Compound  Symmetry  Case  Method  D(E) averaged from about 0.4 eV below to about 0.4 eV above EF [states/eV per atom]
In2Y6CO  #225  neutral In_Y defect, 30-atom simulation cell  HSE06 hybrid DFT  0.357